## a-InGaZnO₄, O atom (neighbours Ga at 1.79 Å (which has 3 O), Zn at 1.93 Å (5 O), Zn at 2.06 Å (6 O); 2.81 Å from the defect) at an O vacancy (charge +1; the missing O was bonded to 1 In, 1 Ga and 2 Zn; nearest metals Ga at 1.9 Å, Zn at 2.2 Å, Zn at 2.3 Å, In at 2.4 Å and Zn at 3.3 Å)
r2SCAN meta-GGA results
remark: not checked against measurements; a learned potential made the glass; it may ionize in a larger cell; this form is never the stable one in HSE06
one-third of the trace of the ¹⁷O hyperfine tensor: -40.1 MHz
oxygen-17 principal hyperfine parameter A of smallest magnitude: -30.8 MHz
¹⁷O HFC tensor principal value of intermediate magnitude: -31.0 MHz
oxygen-17 principal hyperfine parameter A of largest magnitude: -58.3 MHz